Simulation summary

* AmBa₆Cl₂F₁₂ [P-6]: HSE06 calculated smallest valence-to-conduction band separation at the same k-point 2.69 eV